Task: estimate the HSE06 on r2SCAN geometries result for an In atom (neighbours O at 2.13, 2.13, 2.22 and 2.28 Å; H at 1.77 Å; nearest metal Zn at 3.19 Å; 1.77 Å from the defect) at an O vacancy holding one H (charge -1; as H on metal; the missing O was bonded to 1 In, 1 Ga and 2 Zn; nearest metals Ga at 1.7 Å, Zn at 1.9 Å, In at 2.4 Å, Zn at 2.5 Å and Ga at 3.5 Å) in a-InGaZnO$_4$ cooled at a rate of 3 × 10¹² K/s (remark: such values missed their lab check, which had only other elements; a learned potential made the glass; it may ionize in a larger cell; metals trap two of the electrons, and in HSE06 such forms are almost never as stable as charge +1).
Answer: QCC C_Q for In-115 325 MHz and electric field gradient asymmetry parameter 0.20